Ru$_2$B$_3$ (P6$_3$/mmc, #194), at 5 GPa
functional: PBEsol
DOS within ~0.2 eV of E$_F$: 0.195 states/eV per atom